Simulation summary

PBEsol ΔSCF on r2SCAN geometries predicts that a pair made of hydrogen in an interstitial position and a vacancy on the germanium sublattice (Hᵢ–V_Ge) in alpha-quartz germania (charge -1, atom: O with 1 H at 1.02 Å and 1 Ge at 1.72 Å, 1.0 Å from the defect) (remark: such values missed their lab check) has an O 1s binding energy shift with respect to the pristine bulk of -1.39 eV. LAK ΔSCF on r2SCAN geometries gives an O atom (neighbours Zn at 1.95 Å (which has 5 O), Zn at 2.00 Å (4 O), In at 2.05 Å (6 O); 3.69 Å from the defect) at an O vacancy holding one H (charge -1; as H on metal; the missing O was bonded to 1 In and 2 Zn; nearest metals Zn at 1.9 Å, In at 2.2 Å, Zn at 2.4 Å, Ga at 3.0 Å and Zn at 3.5 Å) in a-InGaZnO₄ (remark: not checked against measurements; a learned potential made the glass; metals trap two of the electrons, and in HSE06 such forms are almost never as stable as charge +1; without the cell's charged background, about 0.2 eV higher per unit of positive charge) an O 1s core-level binding energy shift relative to the O average in the defect-free film of -1.11 eV. r2SCAN ΔSCF predicts that an O atom (neighbours Ga at 1.87 Å (which has 4 O), Ga at 1.96 Å (4 O), In at 2.18 Å (5 O); 2.03 Å from the defect) at an O vacancy holding one H (charge +1; as H on metal; the missing O was bonded to 1 In, 2 Ga and 1 Zn; nearest metals Ga at 2.0 Å, Ga at 2.2 Å, Zn at 2.2 Å, In at 2.6 Å and Ga at 2.9 Å) in amorphous In-Ga-Zn oxide (In:Ga:Zn = 2:3:1) (remark: not checked against measurements; a learned potential made the glass; includes a lasting rearrangement of the glass; without the cell's charged background, about 0.2 eV higher per unit of positive charge) has an O 1s core-level binding energy shift relative to the O average in the defect-free film of 0.66 eV. HSE06 ΔSCF on r2SCAN+rVV10 geometries predicts that an O atom (in HOZn; bonded to H and Zn, and to Zn of the surface; accepting an H bond from O) of the adsorbed product of the step O-ZnEt* + H2O → O-Zn(OH)* + C2H6 (earlier: ZnEt2 binds at O-H and loses Et as C2H6) on (0001) face of wurtzite-structure ZnO after hydroxylation, carrying 5.6 OH bridges per nm² (coverage 0.92 × 10¹⁴ cm⁻²) (remark: not checked against measurements; the slab has an unscreened polarization field; the product may have lower forms) has a ΔBE(O 1s) vs. gas-phase H₂O (reference O bonded to 2 H) of -5.39 eV. LAK ΔSCF on r2SCAN geometries gives an O atom (bonded to 3 Ti at 2.18 to 2.25 Å and 2 Zr at 2.26 to 2.27 Å; 1.3 Å outside the electrode's outer plane that the polarization points towards) in a stack of orthorhombic-phase Hf₀.₅Zr₀.₅O₂ with TiN(111) top and bottom electrodes (remark: atoms' shifts narrowly missed their lab check; one small model of the interface; the stack's own moments are left out; the shift's zero is unsure by a few tenths of an eV) an O 1s binding energy minus its mean in orthorhombic Hf₀.₅Zr₀.₅O₂ at a distance of 3 to 5.5 Å from the metal of -0.12 eV. r2SCAN ΔSCF on r2SCAN+rVV10 geometries predicts that an O atom (bonded to H and C, and to Ti of the surface; donating an H bond to N) of intact adsorbed BuOH on bare TiN(100) (coverage 0.86 per nm²) (remark: not checked against measurements; the hole is probably overscreened in this small cell) has a core-level O 1s binding-energy shift (relative to O bonded to H and C in gaseous BuOH, after adding the adsorbate-free surface's work function) of -1.63 eV and a final-state (screening) part of the O 1s shift (relative to O bonded to H and C in gaseous BuOH, after adding the adsorbate-free surface's work function) of -2.85 eV. r2SCAN ΔSCF on HSE06 geometries predicts that an O atom (bonded to 1 Si at 1.67 Å, 1 Ga at 2.04 Å and 1 In at 2.19 Å; 0.8 Å into the amorphous InGaZnO4 from the interface) in a stack of a-SiO₂ on a-InGaZnO₄ (remark: atoms' shifts narrowly missed their lab check; one small model of the interface) has a ΔE_B(O 1s) referenced to the average line position inside the a-InGaZnO₄ layer of 0.61 eV. LAK ΔSCF on r2SCAN geometries predicts that an O atom (neighbours Ga at 1.81 Å (which has 4 O), Zn at 2.00 Å (5 O), In at 2.15 Å (6 O), In at 2.51 Å (6 O)) in amorphous In-Ga-Zn oxide (In:Ga:Zn = 2:2:1) (defect-free, quenched sample 8) (remark: not checked against measurements; a learned potential made the glass) has an O 1s core-level binding energy shift relative to the O average in the defect-free film of -0.14 eV. HSE06 ΔSCF on r2SCAN geometries gives a hydroxyl's O at interstitial H (charge +1) in amorphous In-Zn oxide (In:Zn = 1:1) (remark: a learned potential made the glass; without the cell's charged background, about 0.2 eV higher per unit of positive charge; some sites aren't minima in HSE06; most sites include a lasting rearrangement of the glass) a mean O 1s binding energy of 15 sites minus that of all O atoms in the defect-free film of 1.52 eV, an O 1s BE shift vs. the defect-free film's O mean (lowest of 15 sites) of 0.64 eV, an O 1s chemical shift with respect to the average O 1s binding energy in the defect-free film, highest of 15 sites of 2.20 eV, an average O 1s BE shift for the 5 sites with 2 In and 1 Zn nearest neighbors (vs. the O mean in the defect-free film) of 1.39 eV, an avg. ΔBE(O 1s) (4 sites bonded to 3 In, vs. mean O BE of the defect-free film) of 1.62 eV and an average O 1s BE shift for the 3 sites with 1 In and 2 Zn nearest neighbors (vs. the O mean in the defect-free film) of 1.81 eV. PBEsol ΔSCF on HSE06 geometries predicts that an O atom (bonded to 1 Si at 1.62 Å and 2 Zr at 2.18 to 2.23 Å; 0.6 Å into the amorphous SiO2 from the interface) in a stack of a-ZrO₂ on a-SiO₂ (remark: atoms' shifts narrowly missed their lab check; one small model of the interface; includes this model's interface dipole) has a ΔE_B(O 1s) referenced to the average line position inside the a-ZrO₂ layer of 0.82 eV, an initial-state contribution to the O 1s core-level shift relative to the mean line inside the amorphous ZrO₂ of 0.05 eV and an electronic relaxation contribution to the O 1s BE shift from the average over interior oxygen atoms of the amorphous ZrO₂ of 0.77 eV. RPBE ΔSCF on r2SCAN+rVV10 geometries predicts that an O atom (bonded to C; O-C 1.19 Å) of intact adsorbed dicobalt hexacarbonyl tert-butylacetylene on pristine Rh(111) (coverage 1.01 × 10¹⁴ cm⁻²) (remark: not checked against measurements; at best metastable, as a reacted form is lower) has a core-level O 1s binding-energy shift (relative to O bonded to C in gaseous CCTBA, after adding the adsorbate-free surface's work function) of -3.09 eV. HSE06 ΔSCF gives an O atom (bonded to 2 Si at 1.63 Å with an angle of 135°; 4.3 Å into the amorphous SiO2 from the interface) in a stack of SiO₂/Si(110) (model 2) (remark: atoms' shifts narrowly missed their lab check; one small model of the interface) a ΔE_B(O 1s) referenced to the average line position inside the a-SiO₂ layer of 0.19 eV.